First-principles data

DD-PBE0 on HSE06 geometries predicts that Sn on Si's site next to interstitial F in diamond cubic Si in Fd-3m (charge 0, spin 1/2, about Cs symmetry, nucleus: Si with 4 Si at 2.36 Å, 4.45 Å from the atom with the most spin, mean of 3 alike) (remark: this charge is never the stable one; probably depends on the cell's size) has a N↑ − N↓ in the atom's Voronoi cell of 0.005 electrons.